GGA-PBEsol gives InSnSb (P6_3mc) a volume per atom of 28.9 A^3/atom.
r²SCAN predicts that Sr2Ag (Pnnm) (at 1 GPa) has a maximum first-shell Ag–neighbour separation r_max of 3.158 Å and a (V − V_0)/V_0 of -4.841 %.
LDA predicts that CsKGeCl6 (F-43m) has an average high-frequency dielectric constant of 2.988, a static refractive index n(0) averaged over directions of 1.729 and a birefringence Δn (n_e − n_o) of 0.000.
HSE06+BSE gives r-BS (R-3m) an E_b^exc of the direct-exciton ground state of 0.328 eV, a first bright exciton energy E_X of 3.752 eV and an index of refraction n at a wavelength of 589 nm accounting for electron-hole attraction of 2.702.